First-principles data

Q: What does DFT (r2SCAN) give for the interface between AuTi and amorphous HfSiO4 (remark: a learned potential made the glass; this method failed a lab check: effective work function on HfO₂)?
A: The eWF is 4.112 eV.

Q: What does r2SCAN+rVV10 give for Fm-3m TaC(100) on Pmn21 AgCd2GaS4(100) (remark: this method failed a lab check: work of separation)?
A: The separation work is 0.81 J m-2.

Q: What does r2SCAN+rVV10 give for Pmn21 TaIrTe4(001) on P4mm BaTiO3(100)?
A: The closest atomic contact across the interface is 3.01 Å and the interfacial dipole is -0.40 eV.

Q: What does r2SCAN+rVV10 give for I4/mmm TiH2(101) on Pbca HfO2(001)?
A: The closest atomic contact across the interface is 1.96 Å and the interfacial dipole is -0.08 eV.

Q: What does r2SCAN+rVV10 give for the cubic NiSi2 (111)/rhombohedral PdCoO2 (0001) interface?
A: The separation work is 4.84 J m-2, the closest atomic contact across the interface is 2.19 Å and the contact potential V_c is 0.01 eV.

Task: estimate the DFT (r2SCAN) result for Si (111) with a Ni3Si overlayer, with Ir segregation.
Answer: interface energy E_int 0.23 J m-2

Task: estimate the r2SCAN+rVV10 with HSE06 band edges result for hexagonal GaS (0001) on top of trigonal CaMg2N2 (0001).
Answer: VBO (GaS − CaMg2N2) -1.63 eV and CBO (GaS − CaMg2N2) -2.66 eV

Q: What does r2SCAN with HSE06 band edges give for ZnO (000-1) with an AuSn overlayer (remark: this method failed its lab check)?
A: The barrier height Φ_Bn is 0.36 eV and the barrier height Φ_Bp is 2.14 eV.